{"compound": "adsorbed Bi2 cluster on the basal plane of monolayer 1T-PtSe₂", "system": "non-reacted adsorption configuration", "method": "r²SCAN+rVV10", "remark": "this method missed its lab check", "heaped or upright form energy, taken relative to the flat-lying form [eV]": 0.25}
{"compound": "amorphous Ga-Zn oxide (Ga:Zn = 2:1)", "system": "O atom (neighbours Ga at 1.89 Å (which has 4 O), Ga at 1.95 Å (5 O), Ga at 1.98 Å (5 O); 3.2 Å from the defect) at an O vacancy holding one H (charge 0; as H on metal; the missing O was bonded to 2 Ga and 1 Zn; nearest metals Zn at 1.7 Å, Ga at 1.8 Å, Ga at 2.2 Å, Zn at 3.8 Å and Zn at 3.8 Å)", "method": "r²SCAN", "remark": "a learned potential made the glass; the structure isn't a minimum in HSE06; it may ionize in a larger cell; this form is never the stable one in HSE06", "site-projected s spin magnetisation (PAW sphere) [electrons]": 0.008, "p-electron spin moment of the atom within its PAW sphere [electrons]": 0.052}
{"compound": "amorphous InGaZnO₄ generated with a cooling rate of 3 K/ps", "system": "O atom (neighbours Zn at 2.03 Å (which has 3 O), In at 2.15 Å (6 O), In at 2.16 Å (6 O), In at 2.31 Å (6 O); 2.64 Å from the defect) at an O vacancy with one H 2.2 Å away (charge -1; as H on metal; the missing O was bonded to 2 Ga and 1 Zn; the metals nearest to the vacant site are Ga at 1.6 Å, Ga at 1.6 Å, Zn at 2.1 Å, Ga at 3.2 Å and Zn at 3.4 Å)", "method": "LAK on r²SCAN geometries", "remark": "such values missed their lab check; a learned potential made the glass; metals trap two of the electrons, and in HSE06 such forms are almost never as stable as charge +1; the sign means little, as η is near 1", "¹⁷O quadrupolar coupling constant C_Q [MHz]": 1.82, "quadrupole asymmetry parameter η": 0.86}
{"compound": "h-boron nitride", "space_group": "P6₃/mmc, #194", "system": "Si(B)–Be(B) pair, at the measured lattice, charge +1, spin 1/2, about C1 symmetry, nucleus: N with 3 B at 1.43 to 1.46 Å, 2.44 Å from the atom with the most spin", "method": "HSE06", "atomic p spin population ρp (PAW sphere) [electrons]": 0.036}
{"compound": "zinc-blende GaAs", "space_group": "F-43m", "system": "Zn on Ga's site next to a vacancy of As, charge 0, atom: Ga with 3 As at 2.50 to 2.62 Å and 1 Ga at 2.98 Å, 2.0 Å from the defect", "method": "r²SCAN ΔSCF", "remark": "such values missed their lab check, which had only other elements; one k-point can split like atoms by about 0.3 eV", "Ga 2p binding energy shift with respect to the pristine bulk [eV]": -0.17, "initial-state term of ΔEB(Ga 2p) (defective minus perfect crystal) [eV]": -0.04, "ΔEB(Ga 2p) due to final-state effects (vs. the pristine host) [eV]": -0.13}
{"compound": "4H-SiC (P63mc) doped with vanadium to 1.3×10²¹ cm⁻³ (2.78% of the carbon sites)", "system": "supercell with periodic neutral dopants, hexagonal site, 4 nearest-neighbour Si, lattice vectors of the undoped host (r2SCAN), site symmetry m, scalar-relativistic (no SOC)", "method": "r²SCAN", "remark": "not checked against measurements; another form is close in energy, and other methods may prefer it", "computed lowest majority-spin in-gap impurity band centre, E − E_VBM [eV]": 0.34, "computed bottom of the lowest majority-spin impurity band in the gap, above the valence band edge [eV]": 0.26, "computed maximum energy of the lowest majority-spin defect band in the gap above the valence band edge [eV]": 0.41, "occupancy of the lowest majority-spin impurity band in the band gap [%]": 100, "percentage of the lowest majority-spin impurity band in the gap residing on V [%]": 48, "V neighbor projection of the lowest majority-spin in-gap impurity band [%]": 18}
{"compound": "the reaction cyclo[CH(SiI2)CHCHCHCH]* → cyclo[CH(SiI)CHCHCHCH]* + I* on Co/Si-terminated CoSi2(110)", "method": "r²SCAN+rVV10//rev-vdW-DF2", "remark": "the same calculation in rev-vdW-DF2 missed its lab check; no saddle, as the path falls straight to the products", "energy barrier of the proposed pathway from the adsorbed reactant [eV]": 0.01}
{"compound": "cubic zinc selenide", "space_group": "F-43m, #216", "system": "Zn-site Fe at the 30° Se-core Shockley partial, Burgers vector 1/6⟨112⟩, line direction ⟨110⟩, glide plane (111), lowest-energy core found, one defect per 16.0 Å of line", "method": "r²SCAN", "remark": "not checked against measurements", "(+1/0) transition level above the bulk valence band maximum for the defect at the dislocation core [eV]": 1.09, "(+1/0) transition level above the bulk valence band maximum for the defect in bulk material [eV]": 0.43}
{"compound": "hydroxylated bixbyite In₂O₃(111) surface with 3.4 bridging OH groups per nm²", "system": "O atom (in C2F3O2; bonded to C, and to In of the surface; one of 2 alike) of the adsorbed product of the step OH* + CF3COOH → O2CCF3* + H2O, adsorbed at an areal density of 0.56/nm²", "method": "HSE06 ΔSCF on r²SCAN+rVV10 geometries", "remark": "its lab check passed, but had no case like this; the product may have lower forms", "O 1s core-level binding energy (CLBE, from the surface's pre-adsorption vacuum level, aligned to one measured peak) [eV]": 536.68, "ΔEB(O 1s) relative to the substrate line [eV]": 2.85}
{"compound": "formation of NiH(SiCl₃)Cl₂ from NiCl₂ and SiHCl₃ by gas-phase oxidative addition", "method": "ωB97X-D3(BJ)", "transition-state entropy at 298 K and 1 bar (relative to the separated reactants, triplet path) [J/(mol K)]": -125.3, "zero-point contribution to the transition-state enthalpy (relative to the separated reactants, triplet path) [kJ/mol]": -7.6}
{"compound": "the reaction (CH3)3CNH2* → (CH3)3CNH* + H* on Mo(110) precovered with 3.6 N(CH3)2 per nm²", "system": "1.12 nm² cell", "method": "r²SCAN+rVV10//rev-vdW-DF2", "remark": "the same calculation in rev-vdW-DF2 missed its lab check on clean surfaces' barriers; the layer rearranges into a higher form than its reference, and a lower one may exist", "activation energy from the adsorbed reactant [eV]": 0.77, "ETS relative to the gas-phase reactant [eV]": 0.47, "ΔETS relative to the clean surface (gas-phase reference for both) [eV]": 1.28}
{"compound": "monoclinic hafnia", "space_group": "P2₁/c, #14", "system": "V(O)–Zr(Hf) pair, charge -1, spin 1/2, on the O site with 4 Hf at a mean 2.20 Å, about C1 symmetry, nucleus: Zr with 6 O at 2.12 to 2.28 Å, part of the defect and with the most spin", "method": "HSE06", "remark": "hardly checked against measurements for such a metal; much of the isotropic part may be the PAW potential's error; the isotropic part is numerically unsure by about 3 MHz; the orbital term is left out, and may be large; the isotropic part lacks core polarization", "⁹¹Zr principal hyperfine coupling constant of smallest magnitude [MHz]": 22.4, "zirconium-91 principal hyperfine coupling (intermediate in magnitude) [MHz]": 45.4, "⁹¹Zr hyperfine interaction tensor eigenvalue of greatest magnitude [MHz]": 67.7}
{"compound": "baddeleyite (zirconium dioxide)", "system": "Fᵢ–F(O) pair, charge -1, spin 1/2, on the O site with 3 Zr at a mean 2.09 Å, about C1 symmetry, nucleus: Zr with 6 O at 2.03 to 2.30 Å and 1 F at 2.34 Å, 3.42 Å from the atom with the most spin", "method": "HSE06", "remark": "hardly checked against measurements for such a metal; much of the isotropic part may be the PAW potential's error; the isotropic part is numerically unsure by about 3 MHz; the orbital term is left out, and may be large; the isotropic part lacks core polarization", "⁹¹Zr principal hyperfine coupling constant of smallest magnitude [MHz]": 4.79, "zirconium-91 principal hyperfine coupling (intermediate in magnitude) [MHz]": 6.65, "⁹¹Zr hyperfine interaction tensor eigenvalue of greatest magnitude [MHz]": 8.26}
{"compound": "pristine Ag(111)", "system": "ordered monolayer of the sulfonic acid C18H38O3S (R-SO3H → RSO3* + ½ H2, R = octadecyl), packing density 3.47 molecules/nm², 1 per supercell", "method": "optB88-vdW on rev-vdW-DF2 geometries", "remark": "this kind of calculation missed its lab check; such changes were mostly too negative; noisy by about 0.05 eV", "work function change upon coating [eV]": 0.76}
{"compound": "amorphous In-Zn oxide (In:Zn = 1:1)", "system": "Zn atom (bonded to 4 O; 3.28 Å from the defect) at an O vacancy holding two H (charge +2; as one H on metal and a hydroxyl; the missing O was bonded to 3 In; nearest metals In at 1.9 Å, In at 2.3 Å, In at 2.7 Å, Zn at 3.3 Å and Zn at 3.4 Å)", "method": "r²SCAN", "remark": "not checked against measurements; a learned potential made the glass; includes a lasting rearrangement of the glass; without the cell's charged background, about 0.2 eV higher per unit of positive charge; with the core hole its sign may differ", "initial-state contribution to the Zn 1s binding energy shift from the average over Zn atoms in the defect-free film [eV]": -0.03, "Zn 1s BE shift (initial state only, same atom, defective minus pristine) [eV]": -0.09}
{"compound": "bare 2×2-reconstructed Si(111) containing adatoms and rest atoms, following chlorine adsorption to 15.6 × 10¹⁴ cm⁻²", "system": "lateral cell area of 1.53 nm²", "method": "RPBE//r²SCAN+rVV10", "remark": "a rebuilt layer, which a real surface needn't reach; r2SCAN+rVV10 missed its lab check on level shifts", "change in the vacuum level from the unmodified surface, with potentials aligned deep in the slab [eV]": 0.99}
{"compound": "antiferrodistortive STO", "system": "Pd(Ti), net magnetization 1 μB (q = -1), 2 μB (q = -2)", "method": "HISS", "remark": "depends on the cell's size; may include a distortion of the host itself; this method missed its lab check", "(−/2−) thermodynamic transition level above the valence band edge [eV]": 2.55, "(−/2−) thermodynamic transition level below the conduction band edge [eV]": 1.51}
{"compound": "In_Hf near the a-HfO₂/a-InGaZnO₄ interface", "system": "interface 1, depth 0.4 Å into a-HfO₂, 6 oxygen neighbors", "method": "TASK", "remark": "one site in one model; a metastable level in HSE06; not converged with the cell's size; the same calculation in HSE06 missed its lab check", "thermodynamic transition level ε(0/-1) relative to the valence band maximum of amorphous InGaZnO₄ [eV]": 0.64}
{"compound": "added Ge atom in a-Si₂N₂O", "system": "q = 0, cell-to-cell mean", "method": "r²SCAN", "remark": "not checked against measurements; a learned potential made the glass; a lower path may be missing; the guest binds to a flaw of the glass in some cells", "Em for migration 10 Å away from the lowest-energy site [eV]": 3.49}
{"compound": "gas-phase oxidative addition Rh(C2H4)Cp + HBr → RhH(C2H4)CpBr", "method": "CCSD(T)//ωB97X-D3(BJ)", "remark": "the same calculation in ωB97M-V missed its lab check on transition metals' reaction enthalpies", "ΔrH(298 K) [kJ mol⁻¹]": -163.2}
{"compound": "a bilayer of GaSe-type GaInS2 (S-In-Ga-S from the bottom) on PtSe2 in AbC BccB stacking", "system": "sites lettered from the bottom, anions in capitals, strained to a common lattice", "method": "rev-vdW-DF2", "remark": "not checked against measurements", "valence band edge referenced to the upper vacuum level [eV]": -5.499, "conduction-band minimum (CBM) measured from the upper-surface vacuum level [eV]": -4.401}
{"compound": "bare WC(0001), ending in W", "system": "ordered monolayer of the carboxylic acid C11H5F17O2 (R-COOH → RCOO* + ½ H2, R = 1H,1H,2H,2H-perfluorodecyl), packing density 3.42 molecules/nm², 1 per supercell", "method": "rev-vdW-DF2", "remark": "a carboxylate has bent over, and binds through its carbon too", "tail gauche bond count [per cell]": 0, "average number of bonds formed with the substrate [per molecule]": 5, "mean d(O_mol–W_surf) [angstrom]": 2.03, "mean d(C_mol–W_surf) [angstrom]": 2.52}
{"compound": "bare r-TiO₂(110) (rutile phase)", "system": "C atom (in CHO2; bonded to H and 2 O) of reacted HCOOH (split into CHO2 (on Ti) and H (on O)), adsorbed at an areal density of 0.87/nm²", "method": "r²SCAN ΔSCF on r²SCAN+rVV10 geometries", "remark": "other products may be lower; less sure, as electrons probably drifted into a level that the hole pulls down", "C 1s core-level binding energy (CLBE, from the surface's pre-adsorption vacuum level, aligned to one measured peak) [eV]": 294.53}
{"compound": "Mg-doped antipolar orthorhombic Pbca Hf₀.₅Zr₀.₅O₂ with 6.25% Mg on the cation sites and 3.12% charge-compensating O vacancies on the O sites", "system": "in-plane lattice fixed to the polar phase's (111) plane at 0% biaxial strain, most stable orientation of this phase, one Hf₁₅Zr₁₅Mg₂O₆₂ special quasirandom structure", "method": "r²SCAN+rVV10", "effective coordination number of Mg": 5.6, "average bond length lav of Mg [angstrom]": 2.118, "effective coordination number of Hf": 6.7, "average bond length lav of Hf [angstrom]": 2.127, "effective coordination number of Zr": 6.6, "average bond length lav of Zr [angstrom]": 2.144}